Simulation summary

Compound, Symmetry, Functional, Remark, Result
tetragonal Sc4CPb2, No. 139, r²SCAN, -, calculated density 6.660 g/cm³; average nearest-neighbor distance 2.489 Å; a-axis length 4.478 Å; lattice constant c 15.07 Å; avg. NN distance at the Pb site (9 neighbors) 3.137 Å
orthorhombic CoMn2Si3, No. 65, GGA-PBEsol, not the ground state, calculated density 5.374 g/cm³; average nearest-neighbor distance 2.382 Å; a-axis length 4.903 Å; cell parameter along the b axis 8.289 Å; lattice constant c 3.848 Å; avg. NN distance at the Si site (6 neighbors) 2.393 Å